Mn5O8 (space group C2/m, No. 12) by hybrid DFT (HSE06) => formation energy -1.81 eV atom⁻¹
WNbS4 (space group Pm, No. 6) by rev-vdW-DF2 => formation energy -1.01 eV atom⁻¹